Simulation summary

Co_Hf point defect in suspended monolayer 1T-HfSe2 / HSE06 (remark: depends on the cell's size; a hybrid suits the metal reservoir poorly; not checked against measurements) / formation energy when neutral (from hcp Co and hcp Hf): 4.80 eV
amorphous oxide of Ga and Zn in the atomic ratio 2:1, O atom (bonded to 2 Ga and 1 Zn; 2.74 Å from the defect) at an O vacancy with one H 3.5 Å away (charge -1; as H on metal; the missing O was bonded to 2 Ga and 1 Zn; the metals nearest to the vacant site are Ga at 1.3 Å, Ga at 1.8 Å, Zn at 2.1 Å, Ga at 3.2 Å and Ga at 3.5 Å) / r2SCAN (remark: such values missed their lab check; a learned potential made the glass; metals trap two of the electrons) / quadrupole coupling C_Q of ¹⁷O: -3.20 MHz / field-gradient asymmetry η: 0.77
SiO2/4H-SiC(11-20), O atom (bonded to 2 Si at 1.56 to 1.65 Å with an angle of 172°; 4.4 Å from the defect's centre; 4.6 Å into the amorphous SiO2 from the interface) at an O vacancy (charge -2; 2.0 Å into the amorphous SiO2 from the interface) in a stack / HSE06 ΔSCF (remark: atoms' shifts narrowly missed their lab check; one small model of the interface; its carriers may lie in a trap of the stack's own; the defect has rebonded away from its first site; not converged with the cell's size) / core-level O 1s binding-energy shift (relative to the same atom without the defect): -1.98 eV
Ge4SeS3 [P-1], Sc on Ge's site, an ordered alloy, on the 2i site with 3 S neighbours at a mean 2.44 Å, with the pure elements as reservoirs / rev-vdW-DF2 with HSE06 band edges (remark: not checked against measurements) / formation energy with Fermi level in mid gap: -2.46 eV / most stable charge with Fermi level in mid gap: 1 e
bare Si(100), with buckled dimers (p(2×2)), band of the antisymmetric C-H stretch of CH2 bonded to C and N (the higher in wavenumber of 2 such; one mode per cell) at the reacting site after the step Hf(NEtMe)4 → Hf(NEtMe)3* + NEtMe*, 1.2 nm² cell / r²SCAN+rVV10 (remark: not checked against measurements; the product may have lower forms) / infrared intensity (per cell, field normal to the surface): 0.0 km/mol
amorphous InGaZnO4 (a-InGaZnO4), Ga atom (bonded to 5 O; 3.55 Å from the defect) at an O vacancy with one H 2.3 Å away (charge +1; as H on metal; the missing O was bonded to 1 In, 1 Ga and 2 Zn; the metals nearest to the vacant site are Ga at 2.0 Å, Zn at 2.2 Å, Zn at 2.4 Å, In at 3.0 Å and Ga at 3.1 Å) / HSE06 on r²SCAN geometries (remark: such values missed their lab check; a learned potential made the glass) / quadrupole coupling C_Q of ⁷¹Ga: -26.8 MHz
SiH2Br2* on Si-terminated Mo5Si3(110) / detailed balance with unit sticking on rev-vdW-DF2 (remark: this method missed its lab check on binding energies) / log10 of the desorption rate constant in s⁻¹ (200 °C): 1.4 / log10 of the desorption rate constant in s⁻¹ (300 °C): 4.0 / log10 of the desorption rate constant in s⁻¹ (400 °C): 5.9
ZrSiO4 [I41/amd], vacancy of O next to interstitial H, charge 0, spin 1/2, about Cs symmetry, nucleus: O with 1 Si at 1.63 Å and 2 Zr at 2.18 to 2.20 Å, 2.18 Å from the atom with the most spin / r²SCAN on HSE06 geometries (remark: this charge is never the stable one; in a test radical the isotropic part was over 25% off the all-electron value) / isotropic ¹⁷O hyperfine coupling a: 3.61 MHz / axial ¹⁷O hyperfine coupling b (A∥ = a + 2b): -1.54 MHz
amorphous In-Zn oxide (In:Zn = 1:3), Zn atom (bonded to 4 O; 3.33 Å from the defect) at an O vacancy (charge +2; the missing O was bonded to 4 Zn; nearest metals Zn at 1.9 Å, Zn at 2.1 Å, Zn at 2.4 Å, Zn at 2.9 Å and Zn at 2.9 Å) / HSE06 on r²SCAN geometries (remark: such values missed their lab check; a learned potential made the glass) / quadrupole coupling C_Q of ⁶⁷Zn: -6.7 MHz
O vacancy with added H and F near the interface of Al2O3 on GaN(0001), Ga-face (0001) GaN/a-Al2O3 interface 1, 0.8 Å into the Al2O3 / TASK (remark: one site in one model; shallow levels aren't counted) / stable charge with the Fermi level at the VBM of GaN: 2 e / stable charge with the Fermi level at the CBM of GaN: 0.00 e
uncovered (110) face of tungsten, band of the C-C stretch of CH bonded to two C and Ru (the lower in wavenumber of 2 such; one mode per cell) at the reacting site after the step RuCp2 → Ru(C5H5)* + C5H5*, 1.1 nm² surface cell / rev-vdW-DF2 (remark: such values missed their lab check in r2SCAN+rVV10; the product may have lower forms) / harmonic wavenumber: 1106 cm-1
Cl-precovered (8.2 nm⁻²), Al-terminated θ-CuAl2(001) with adsorbed AlI3, supercell area of 1.46 nm² / r²SCAN+rVV10//rev-vdW-DF2 (remark: a rough estimate, and no saddle) / energy to press the molecule through the layer, relative to the gas: 0.36 eV
Nb (niobium) [Im-3m, #229], Ir_Nb / r2SCAN (remark: the same calculation in PBEsol missed its lab check) / relaxation volume: -5.8 Å³ / slope of the formation energy with tensile biaxial strain in the (110) plane: 29 meV/% / slope of the formation energy with tensile strain under uniaxial stress along [100]: 19 meV/%
single Mg adatom at a type-A step edge (square microfacet) of Ir(111) / transition-state theory on r²SCAN+rVV10 (remark: this method missed its lab check on barriers) / rate per path of hopping on the terrace (25 °C): 2.6e+10 s⁻¹ / rate per path of hopping on the terrace (100 °C): 6.8e+10 s⁻¹
conversion of surface-bound CH3OH to surface-bound CH3O and one H adatom on Rh(111) with acac preadsorbed at an areal density of 1.3 nm⁻², 1.57 nm² cell, acac: acetylacetonate / optB88-vdW//rev-vdW-DF2 (remark: not checked against measurements) / reaction energy (each species adsorbed separately): 0.03 eV
bare cubic TaN(100), distorted, C atom (bonded to H and 2 C, and to Ta of the surface; C-C 1.49 Å, C-surface Ta 2.29 Å; one of 2 alike) of intact adsorbed benzene, coverage 0.65 per nm² / r²SCAN on r²SCAN+rVV10 geometries (remark: the thin slab distorts; the surface is metastable, as it has a lower form) / Bader charge of C (ground state): -0.24 e / Bader charge of C (with the core hole, counting its charge): -1.16 e / adsorbate's gain of Bader electrons with the core hole (which overstates the charge transfer): 0.63
ZnSe (zinc selenide) [F-43m, #216], sheared along [1-10] on (111), cell otherwise free to relax / r2SCAN / true shear stress (at 21% shear strain): 3.89 GPa / true shear stress (at 24.5% shear strain): 4.26 GPa / true shear stress (at 28% shear strain): 4.55 GPa / true shear stress (at 31.5% shear strain): 4.81 GPa / true shear stress (at 35% shear strain): 5.01 GPa / true shear stress (at 38.5% shear strain): 5.12 GPa
single Ag adatom at a type-A step edge (square microfacet) of Zn(0001) / RPBE (remark: the same calculation in r2SCAN+rVV10 missed its lab check on barriers) / hopping barrier on the upper terrace: 0.030 eV / hopping barrier along the step's foot: 0.212 eV / barrier for descending the step by a hop, from its upper edge: 0.001 eV / Ehrlich-Schwoebel barrier by a hop (descent saddle less terrace saddle): -0.110 eV / barrier for descending the step by exchange, from its upper edge: 0.020 eV / Ehrlich-Schwoebel barrier by exchange (descent saddle less terrace saddle): -0.092 eV
amorphous oxide of Ga and Zn in the atomic ratio 5:1, O atom (bonded to 3 Ga and 1 Zn; 2.63 Å from the defect) at interstitial H (charge +1; as a hydroxyl; nearest metals Ga at 2.3 Å, Zn at 2.3 Å, Ga at 2.6 Å, Ga at 2.7 Å and Ga at 2.8 Å) / r2SCAN (remark: such values missed their lab check; a learned potential made the glass; includes a lasting rearrangement of the glass; the sign means little, as η is near 1) / quadrupole coupling C_Q of ¹⁷O: -3.25 MHz / field-gradient asymmetry η: 0.93
gas-phase ion-pair formation e⁻ + Y(OH)(OiPr)2 → Y(OiPr)2⁺ + OH⁻ + e⁻ / ωB97M-V//ωB97X-D3(BJ) (remark: not checked against measurements) / thermochemical threshold energy at 0 K: 8.90 eV
quartz (silica) [P3_221, #154], N_O–F_i center, net magnetization 1 μB (q = -1), 0 μB (q = -2) / DD-r²SCAN (remark: it has rearranged away from the named sites; the pair isn't bound at some charges; other motions may carry the capture; one vibration describes it poorly; such barriers missed their lab check, and real ones can be far lower) / Marcus capture barrier (hole capture at charge -2): 2.45 eV
aqueous scission of the Ge-Ge bond in GeH-Ge by OH⁻ at the corner of a 10-atom germanium cage terminated with H, a cluster model of Ge (111), 3 additional explicit water molecules, 1 M etchant, direct pathway without adduct formation / LC-ωPBE-D3(BJ)/SMD//B3LYP-D4 (remark: this method missed its lab check; the change with temperature is unreliable; ωB97M-V's barriers for Ge and SiGe are far above those from measured etch rates) / log10 of the Eyring rate per bond in s⁻¹ (80 °C, 1 mol/L of etchant): -9.4
AlN(10-10) surface with each top-layer Al capped by one NH2 and each top-layer N by one H, band of the Al-N stretch of NH2 bonded to Al (one mode per cell) at the reacting site after the step N-H* + SiMe3(NMe2) → N-SiMe3* + HNMe2, 0.9 nm² surface cell / rev-vdW-DF2 (remark: the product may have lower forms) / harmonic wavenumber: 705 cm-1
bare Al(100) following sulfur adsorption, 12.6 × 10¹⁴ cm⁻² S added, reaction H2S(g) → S(surface) + H2(g), 1.27 nm² supercell / rev-vdW-DF2//r²SCAN+rVV10 (remark: r2SCAN+rVV10 missed its lab check; a rebuilt layer, which a real surface needn't reach) / mean reaction energy (from zero up to this coverage): -1.81 eV
bixbyite indium oxide [Ia-3, #206], Rh_In, charge +2, spin 1, on the In site with 6 O at a mean 2.18 Å, about Ci symmetry, nucleus: In with 6 O at 2.10 to 2.39 Å, 3.37 Å from the atom with the most spin, mean of 2 alike / HSE06 (remark: the isotropic part lacks core polarization) / principal ¹¹⁵In hyperfine value (smallest in size): 2.77 MHz / principal ¹¹⁵In hyperfine value (middle in size): -6.10 MHz / principal ¹¹⁵In hyperfine value (largest in size): -7.68 MHz
c-BN:Si (F-43m) with Si_N on 1.56% of N sites, 1.3×10²¹ cm⁻³, ordered neutral dopants, r2SCAN lattice parameters of the pristine host, site symmetry 3m, spin-orbit coupling neglected / TASK on r²SCAN geometries (remark: not checked against measurements; another form is close in energy, and other methods may prefer it) / calculated mean energy of the second-lowest minority-spin Si p level in the gap (above the valence band edge): 2.81 eV / calculated bottom of the second-lowest minority-spin Si p level in the gap (above the valence band edge): 2.65 eV / calculated top of the second-lowest minority-spin Si p level in the gap (above the valence band edge): 3.03 eV / filling of the second-lowest minority-spin Si p level in the gap: 0.0 % / share on Si of the second-lowest minority-spin Si p level in the gap: 27 %
hafnon (hafnium silicate), Fe_Hf, charge -2, spin 2, about D2d symmetry, nucleus: Si with 4 O at 1.60 to 1.64 Å, 3.6 Å from the atom with the most spin, mean of 4 alike / HSE06 / net spin on the atom (in its Voronoi cell): 0.003 electrons / net s spin on the atom (in its PAW sphere): 0.001 electrons / net p spin on the atom (in its PAW sphere): 0.001 electrons / net d spin on the atom (in its PAW sphere): 0.001 electrons
restructured surface of fluorine-containing amorphous HfO2 following uptake of 5.0 HF per nm², removal of one surface atom as HfF4(g), 1.20 nm² supercell / rev-vdW-DF2//r²SCAN+rVV10 (remark: not checked against measurements; a rebuilt layer, which a real surface needn't reach; an upper bound; one patch of a glass that a learned potential made) / removal energy (at the easiest site found, with any ligands taken from the surface): 2.56 eV
Ir(111)/bcc Ta(110) CSL heterointerface containing C, 1 solute per 0.77 nm², 6:5 surface unit cell match, twist angle 19.5°, Ta strain 0.8% and -1.3% / r2SCAN (remark: this method missed its lab check; an idealized interface, with no sites tried inside the Ta; the conductor would break within itself first) / Rice-Wang change in the work of separation per solute atom (negative if embrittling) (solute on the Ir fracture surface): 0.39 eV / change in the work of separation per area (solute on the Ir fracture surface): 0.08 J/m²
corundum (alumina), C_Al–Ga_Al center, charge +3, spin 1, about C1 symmetry, nucleus: Al with 6 O at 1.82 to 1.99 Å, 1.88 Å from the atom with the most spin / r²SCAN on HSE06 geometries / quadrupole coupling eQVzz/h of ²⁷Al: -2.25 MHz / net spin on the atom (in its Voronoi cell): -0.008 electrons
the reaction Ni(CH2CHCH2)2* → Ni(CH2CHCH2)* + CH2CHCH2* on Si-terminated NiSi2(111) precovered with 7.8 Cl per nm², 1.15 nm² cell / harmonic transition-state theory on optB88-vdW//rev-vdW-DF2 (remark: the same calculation in rev-vdW-DF2 missed its lab check on clean surfaces' barriers; the surface itself rearranges; the layer rearranges into a higher form than its reference, and a lower one may exist; may be too fast, as any rise to the separated fragments isn't counted) / log10 of the reaction probability per collision from the gas (300 °C, if the layer doesn't block it): -8.4
interstitial La in amorphous W39Si23N38, geometry-optimized from the largest cavities, site average / r2SCAN (remark: a learned potential made the glass) / Bader charge of La (at the easiest hop's saddle): 1.67 e / Bader volume of La (at the easiest hop's saddle): 19.2 Å³ / magnetic moment of La (at the easiest hop's saddle): 0 μB / distance from La to its nearest atom (at the easiest hop's saddle): 2.34 Å